Calculated properties

When the etch step (*Si)2(*SiCl)SnCl + Cl2(g) → (*Si)(*SiCl)SnCl2 + *SiCl (Cl2 breaking the Sn-Si back bond; Sn in place of the reacting Si atom) on chlorine-passivated Si(100)-2×1 surface with one chlorine atom on each dimer atom (supercell cross-section 1.18 nm²) is calculated with RPBE//r2SCAN+rVV10 (remark: not checked against measurements), the adsorption energy E_ads before reaction (negative = exothermic) is 0.09 eV and the product energy relative to the separated reactants is -0.29 eV.
When the ligand transfer F* + AlCl(CH3)2 → CH3* + AlFCl(CH3), which hands CH3 to a top Si atom (originally bonded to 3 O and 1 F) on α-cristobalite SiO2(101) with 4.9 F per nm² (1.63 nm² cell) is calculated with ωB97M-V//r2SCAN+rVV10 with a CCSD(T) cluster correction (remark: not checked against measurements), the E_ads before reaction (negative = bound) is -0.56 eV, the overall reaction energy, separated reactants to separated products is -0.60 eV, the reaction energy to the adsorbed products, referenced to the separated reactants, excluding desorption is -1.22 eV and the E_des(product) is 0.63 eV.